{"compound": "F-43m CuBr(110) on I-42d CuInSe2(110)", "method": "r²SCAN+rVV10 with HSE06 band edges", "valence-band edge of the film above that of the substrate [eV]": -0.230, "conduction-band edge of the film above that of the substrate [eV]": 1.22}
{"compound": "P63mc CdBr2(0001) [4H polytype] on F-43m BeTe(111)B", "method": "r²SCAN+rVV10 with HSE06 band edges", "valence-band edge of the film above that of the substrate [eV]": -3.57, "conduction-band edge of the film above that of the substrate [eV]": -2.06}
{"compound": "NaCl(100) (Fm-3m)/Ca2Sn(001) (Pnma) junction", "method": "r²SCAN+rVV10 with HSE06 band edges", "valence-band edge of the film above that of the substrate [eV]": -6.04, "conduction-band edge of the film above that of the substrate [eV]": 0.268}
{"compound": "K2Te(111) (Fm-3m)/MnTiO3(01-12) (R-3) junction", "method": "r²SCAN+rVV10 with HSE06 band edges", "valence-band edge of the film above that of the substrate [eV]": 0.204, "conduction-band edge of the film above that of the substrate [eV]": -0.370}
{"compound": "YAlO3(100) (Pnma)/CdS(110) (F-43m) junction", "method": "r²SCAN+rVV10 with HSE06 band edges", "valence-band edge of the film above that of the substrate [eV]": -1.75, "conduction-band edge of the film above that of the substrate [eV]": 3.50}
{"compound": "P42/nmc ZrO2(001) on P42/mnm SnO2(100)", "method": "r²SCAN+rVV10 with HSE06 band edges", "valence-band edge of the film above that of the substrate [eV]": -0.247, "conduction-band edge of the film above that of the substrate [eV]": 2.59}
{"compound": "SrTiO3(100) (Pm-3m)/RuSb2(010) (Pnnm) junction, coincidence cell 2", "method": "r²SCAN+rVV10 with HSE06 band edges", "valence-band edge of the film above that of the substrate [eV]": -1.71, "conduction-band edge of the film above that of the substrate [eV]": 1.10}
{"compound": "Pm-3m KMgF3(110) on Ia-3 Gd2O3(110)", "method": "r²SCAN+rVV10 with HSE06 band edges", "remark": "4f levels left out", "valence-band edge of the film above that of the substrate [eV]": -3.63, "conduction-band edge of the film above that of the substrate [eV]": 0.771}
{"compound": "LiBr(100) (Fm-3m)/BaSiN2(010) (Cmce) junction", "method": "r²SCAN+rVV10 with HSE06 band edges", "valence-band edge of the film above that of the substrate [eV]": -3.29, "conduction-band edge of the film above that of the substrate [eV]": -1.29}
{"compound": "Pnma BeAl2O4(101) on Fd-3m Si(100)", "method": "r²SCAN+rVV10 with HSE06 band edges", "valence-band edge of the film above that of the substrate [eV]": -4.23, "conduction-band edge of the film above that of the substrate [eV]": 3.06}
{"compound": "Pnma PbBr2(001) on R-3m MgB9N(0001)", "method": "r²SCAN+rVV10 with HSE06 band edges", "valence-band edge of the film above that of the substrate [eV]": -1.84, "conduction-band edge of the film above that of the substrate [eV]": -0.677}
{"compound": "CuAlS2(110) (I-42d)/LaAlO3(11-20) (R-3c) junction", "method": "r²SCAN+rVV10 with HSE06 band edges", "valence-band edge of the film above that of the substrate [eV]": 2.50, "conduction-band edge of the film above that of the substrate [eV]": 0.390}